Simulation summary

Crystal & Case & Functional & Remark & Si-O bond distance [Å] & Smallest bond length d(Si–Si) [Å] & d_max(Si–Si) [Å] & Si–O(ads) bond length [Å] \\
\hline
Si(100)-(2×1), with one OH and one H on each dimer, and every OH on the same side of the row & surface Si atom (bonded to O and 2 Si, and to O of the adsorbate; 1.4 Å below the adsorbate-free surface's top heavy atom) beside reacted HCHO (inserted into a surface Si-Si bond), coverage 0.85 per nm² & r2SCAN+rVV10 & the surface is metastable, as it has a lower form; other products may be lower & 1.65 & 2.34 & 2.37 & 1.64 \\